Calculations on the gas-phase dissociation SeH(NHMe)⁻ (in loosely held pieces) → Se(NHMe)⁻ + H with ωB97M-V//ωB97X-D3(BJ) (remark: not checked against measurements) yield a dissociation energy at 0 K of 1.76 eV. Calculations on the surface reaction Ta(CH$_{3}$O)$_{2}$(ads) + H(ads) → Ta(CH$_{3}$O)(ads) + CH$_{3}$OH(ads) on N-terminated ε-TaN(10$\bar{1}$1) with RPBE//rev-vdW-DF2 (remark: this method puts whole depositions too far uphill) yield a reaction energy (each species adsorbed separately) of 1.55 eV. With CCSD(T)//ωB97X-D3(BJ), we obtain for the reaction La(NH$_{2}$)$_{2}$(g) + e⁻ → La(NH$_{2}$)(g) + NH$_{2}$⁻(g) (remark: not checked against measurements) a thermochemical threshold energy at 0 K of 3.01 eV. With r²SCAN on r²SCAN+rVV10 geometries, we obtain for one HF molecule in amorphous Si$_{36}$F$_{8}$O$_{68}$ representing fluorosilicate glass (SiOF) with 7 at.% F (at one cell's bottleneck, in a ring of 6 Si and 6 O atoms, centred 2.26 Å from the nearest atom of the undisturbed glass, closest contact H to O 1.56 Å) (remark: not checked against measurements; the glass is a bond-switching model) a barrier to permeation (highest point of the easiest path through the glass, relative to the free gas) of 0.19 eV and a barrier to diffusion (highest point of the easiest path through the glass, relative to the lowest site) of 0.58 eV. Calculations on the gas-phase reaction Zn(hfac)2 + H2O → Zn(OH)(hfac) + Hhfac (hfac: hexafluoroacetylacetonato) with ωB97M-V//PBE0-D3(BJ) (remark: not checked against measurements) yield a reaction enthalpy at 298 K of 109.1 kJ/mol, a Gibbs energy of reaction at 298 K and 1 bar of 90 kJ/mol, a Gibbs energy of reaction at 500 K and 1 bar of 76 kJ/mol and a Gibbs energy of reaction at 700 K and 1 bar of 62 kJ/mol. With r2SCAN, we obtain for $\mathrm{O_{i}}$ in SiTi (Pnma) (under 1 bar each of H2O and H2, if no compound forms) (remark: not checked against measurements) a log10 of the solubility in O atoms per host atom (100 °C) of -15.7, a log10 of the solubility in O atoms per host atom (400 °C) of -9.6 and a log10 of the solubility in O atoms per host atom (800 °C) of -6.7. With HSE06-D3(BJ)//r²SCAN+rVV10, we obtain for the etch step (*Si)2(*SiH)Si(CH3) + HF(g) → (*Si)2SiF(CH3) + *SiH2 (HF breaking the Si-Si dimer bond) on (2×1)-reconstructed Si(100) surface with each dimer atom capped by a single H (1.18 nm² cell) (remark: not checked against measurements) an adsorption energy before reaction (negative if bound) of -0.17 eV and a reaction energy (from the separated reactants to the product) of -1.02 eV. Calculations on a rearranged form of bare monoclinic HfO2(001), after adsorbing 5.7 HCl per nm² (1.05 nm² cell) with r²SCAN+rVV10 (remark: a rebuilt layer, which a real surface needn't reach; from a provisional projection) yield a mean Cl-Hf ICOHP (added Cl bonded to 2 Hf) of -3.05 eV and a mean Cl-Hf bond order ICOBI (added Cl bonded to 2 Hf) of 0.45. Calculations on a Ga atom (bonded to 4 O at 1.82 to 1.90 Å) in In-Ga-Zn oxide (amorphous, 5:1:3 metal atomic ratio) (defect-free, quenched sample 2) with LAK on r²SCAN geometries (remark: such values missed their lab check; a learned potential made the glass) yield a quadrupole coupling C_Q of ⁷¹Ga of 16.8 MHz. With HSE06, we obtain for $\mathrm{B_{O}}$ in rutile O$_{2}$Sn a distance from the B atom to its nearest neighbour, O (charge +5) of 1.48 Å, a displacement of the B atom from the lattice site (charge +5) of 1.84 Å, a distance from the B atom to its nearest neighbour, O (charge +3) of 1.49 Å and a displacement of the B atom from the lattice site (charge +3) of 2.99 Å. Calculations on gaseous HfF3(NH2) (name: amidotrifluorohafnium) with binary-encounter-Bethe (BEB) theory on Hartree-Fock orbitals with an ωB97M-V threshold (remark: not checked against measurements; Hartree-Fock's electronic state may differ from DFT's) yield a total electron-impact ionization cross section at 100 eV of 8.39 Å², a total electron-impact ionization cross section at 200 eV of 7.55 Å², a total electron-impact ionization cross section at 500 eV of 4.91 Å² and a total electron-impact ionization cross section at 1000 eV of 3.11 Å². Calculations on the gas-phase dissociative ionization e⁻ + YMe → Y⁺ + CH3 + 2 e⁻ with r²SCAN-D4//ωB97X-D3(BJ) (remark: not checked against measurements; a ground state's spin is unsure) yield a thermochemical threshold energy at 0 K of 8.64 eV.